With rSCAN, we obtain for Mo<sub>2</sub>SSe<sub>2</sub>Te (P3m1, trigonal) ((0001) in-plane biaxial strain of -1.5%) a direction-averaged hole mass m<sub>h</sub> (harmonic mean) of 1.163 m_0. With GLLB-SC, we obtain for InGa3P4 (Cm) (+1.2% biaxial strain in the (100) plane) a direction-averaged hole mass m<sub>h</sub> (harmonic mean) of 0.231 m_0. Calculations on ordered Sn<sub>0.5</sub>Si<sub>0.5</sub>O<sub>2</sub> (Cmmm, orthorhombic) ((010) in-plane biaxial strain of +1%) with PBE yield a direction-averaged hole mass m<sub>h</sub> (harmonic mean) of 1.416 m_0. With PBE, we obtain for GaSc<sub>2</sub>N<sub>3</sub> (gallium scandium nitride) (P3m1, trigonal) (remark: doubtful) a direction-averaged hole mass m<sub>h</sub> (harmonic mean) of 2.734 m_0. Calculations on ZrSi<sub>2</sub>O<sub>6</sub> (C2, monoclinic) ([100] axis strained by +2%, remaining dimensions unchanged) with GLLB-SC (remark: doubtful) yield a direction-averaged hole mass m<sub>h</sub> (harmonic mean) of 3.297 m_0. Calculations on tetragonal PbTiO3 (P4mm) (at 8 GPa) with AM05 (remark: doubtful) yield a direction-averaged hole mass m<sub>h</sub> (harmonic mean) of 0.407 m_0. Calculations on Pb<sub>2</sub>BiNbO<sub>6</sub> (lead bismuth niobium oxide) (Amm2, orthorhombic) ((010) in-plane biaxial strain of -2%) with PBE yield a direction-averaged hole mass m<sub>h</sub> (harmonic mean) of 0.849 m_0, a total energy per atom referenced to zero strain of 3.393 meV per atom and an average in-plane stress (tensile positive) of -1.522 GPa. With PBE, we obtain for WMoS<sub>2</sub>Se<sub>2</sub> (P3m1, trigonal) (at p = 1 GPa) a direction-averaged hole mass m<sub>h</sub> (harmonic mean) of 0.761 m_0. With r2SCAN+D3(BJ), we obtain for In4Ga4S3Se5 (P3m1) (+6.75% shear strain between [1-100] and [0001]) (remark: doubtful: the cell's symmetry or starting geometry may have kept it from a lower structure) a direction-averaged hole mass m<sub>h</sub> (harmonic mean) of 0.335 m_0. Calculations on Cd<sub>2</sub>HgZnS<sub>4</sub> (cadmium mercury zinc sulfide) (P3m1, trigonal) ((0001) in-plane biaxial strain of -0.8%) with TPSS yield a direction-averaged hole mass m<sub>h</sub> (harmonic mean) of 0.314 m_0. With PBEsol, we obtain for ordered Cd<sub>0.75</sub>Zn<sub>0.25</sub>S (Cm, monoclinic) (uniaxial [100] strain of +1.2%) a direction-averaged hole mass m<sub>h</sub> (harmonic mean) of 0.343 m_0, a total energy per atom referenced to zero strain of 0.570 meV per atom and an applied uniaxial stress (σ > 0 for tension) of 0.718 GPa. Calculations on 3R-MoSSe (R3m) (+2% uniaxial strain along [11-20]) with rev-vdW-DF2 yield a direction-averaged hole mass m<sub>h</sub> (harmonic mean) of 0.796 m_0, a total energy per atom referenced to zero strain of 4.052 meV per atom and an applied uniaxial stress (σ > 0 for tension) of 3.289 GPa. With GFN1-xTB (tight binding), we obtain for a 2D form of ZrSSe (biaxially strained in plane by -1.5%) a direction-averaged hole mass m<sub>h</sub> (harmonic mean) of 0.446 m_0, a total energy per atom referenced to zero strain of 3.963 meV per atom and an average in-plane stress (tensile positive) of -1.024 N/m. Calculations on Rb3Cl2Br (P-3m1) with r2SCAN yield a direction-averaged hole mass m<sub>h</sub> (harmonic mean) of 1.591 m_0. Calculations on HfSi2O6 (C222) (+3.6% shear strain between [100] and [010]) with PBE (remark: doubtful) yield a direction-averaged hole mass m<sub>h</sub> (harmonic mean) of 2.024 m_0. With r2SCAN, we obtain for TiSiC2 (P63mc) a direction-averaged hole mass m<sub>h</sub> (harmonic mean) of 0.798 m_0. With optB88-vdW, we obtain for ordered Ge<sub>0.5</sub>Si<sub>2.5</sub>N<sub>4</sub> (I-4, tetragonal) ((100) in-plane biaxial strain of +1.5%) (remark: doubtful) a direction-averaged hole mass m<sub>h</sub> (harmonic mean) of 1.394 m_0. Calculations on Li<sub>8</sub>SiGeO<sub>8</sub> (Amm2, orthorhombic) with PBE+D3(BJ) (remark: doubtful) yield a direction-averaged hole mass m<sub>h</sub> (harmonic mean) of 2.894 m_0. Calculations on SnC<sub>3</sub>O<sub>8</sub> (C2, monoclinic) with WC (remark: doubtful) yield a direction-averaged hole mass m<sub>h</sub> (harmonic mean) of 3.606 m_0. Calculations on YScGaN<sub>3</sub> (yttrium scandium gallium nitride) (P3m1, trigonal) (uniaxial [11-20] strain of +1%) with revPBE yield a direction-averaged hole mass m<sub>h</sub> (harmonic mean) of 0.645 m_0. Calculations on ordered Ge<sub>0.1875</sub>Si<sub>0.8125</sub> (Cm, monoclinic) ((001) in-plane biaxial strain of -1.6%) with PBE yield a direction-averaged hole mass m<sub>h</sub> (harmonic mean) of 0.198 m_0, a total energy per atom referenced to zero strain of 6.113 meV per atom and an average in-plane stress (tensile positive) of -2.945 GPa. With r2SCAN, we obtain for MgCdSnGeO<sub>6</sub> (R3, rhombohedral) (uniaxial [1-100] strain of +1%) a direction-averaged hole mass m<sub>h</sub> (harmonic mean) of 1.937 m_0. With PBE+D3(BJ), we obtain for AlB<sub>5</sub>N<sub>6</sub> (Amm2, orthorhombic) (at p = 4.5 GPa) (remark: doubtful) a direction-averaged hole mass m<sub>h</sub> (harmonic mean) of 1.129 m_0. Calculations on Ba<sub>2</sub>MgB<sub>6</sub>O<sub>12</sub> (R-3, rhombohedral) (at p = 4.5 GPa) with PBE yield a direction-averaged hole mass m<sub>h</sub> (harmonic mean) of 2.658 m_0. Calculations on GeSb<sub>2</sub>Se<sub>4</sub> (R3m, rhombohedral) with r2SCAN (remark: doubtful: the gap is so narrow that the bands may be inverted) yield a direction-averaged hole mass m<sub>h</sub> (harmonic mean) of 0.193 m_0. Calculations on GaAl<sub>2</sub>P<sub>3</sub> (gallium aluminum phosphide) (I-4m2, tetragonal) ((100) in-plane biaxial strain of -1%) with rSCAN yield a direction-averaged hole mass m<sub>h</sub> (harmonic mean) of 0.346 m_0, a total energy per atom referenced to zero strain of 2.590 meV per atom and an average in-plane stress (tensile positive) of -1.959 GPa. Calculations on ordered PbS<sub>0.5</sub>Se<sub>0.5</sub> (Amm2, orthorhombic) with rSCAN yield a direction-averaged hole mass m<sub>h</sub> (harmonic mean) of 0.218 m_0. Calculations on ferroelectric LiNbO3 (R3c) (-3% uniaxial strain along [1-100], other dimensions held) with r2SCAN+D3(BJ) yield a direction-averaged hole mass m<sub>h</sub> (harmonic mean) of 1.903 m_0. Calculations on a 2D form of tungsten disulphide (WS<sub>2</sub>) (biaxially strained in plane by +1%) with GLLB-SC (remark: doubtful) yield a direction-averaged hole mass m<sub>h</sub> (harmonic mean) of 0.390 m_0. With PBE, we obtain for Li<sub>2</sub>TaNbO<sub>6</sub> (lithium tantalum niobium oxide) (R-3, rhombohedral) ((0001) in-plane biaxial strain of +1.6%) a direction-averaged hole mass m<sub>h</sub> (harmonic mean) of 1.789 m_0. With LDA, we obtain for Sc2SSeTe (R3m, #160) a direction-averaged hole mass m<sub>h</sub> (harmonic mean) of 0.235 m_0. Calculations on tantalum(V) oxide (Ta<sub>2</sub>O<sub>5</sub>) (Pmm2, orthorhombic) ([001] axis strained by +1%, remaining dimensions unchanged) with PBEsol yield a direction-averaged hole mass m<sub>h</sub> (harmonic mean) of 1.874 m_0, a total energy per atom referenced to zero strain of 1.486 meV per atom and an applied uniaxial stress (σ > 0 for tension) of 4.228 GPa.